At the RPBE ΔSCF on r2SCAN+rVV10 geometries level, a surface Mo atom (bonded to 10 Mo, and to N of the adsorbate; 0.2 Å above the adsorbate-free surface's top heavy atom; one of 3 alike) beside intact adsorbed ZrCp(NMe2)3 on adsorbate-free Mo(110) (adsorption density 0.89 nm⁻²) (remark: its lab check passed, but had no case like this) shows an EB(Mo 3d5/2) (EF = 0, calibrated to one experimental line) of 227.83 eV and a Mo 3d5/2 CLS relative to the substrate component of -0.06 eV.